Simulation summary

With HISS, we obtain for near-interfacial oxygen vacancy in the HfO2/GaAs(110) system (2.0 Å into the amorphous HfO2 from interface 1, the upper (110) face of GaAs against HfO2, at a site bonded to 3 Hf) (remark: one site in one model; the glass itself may hold the carrier; the same calculation in HSE06 missed its lab check) a transition level above valence band of GaAs (0/-2) of 1.41 eV.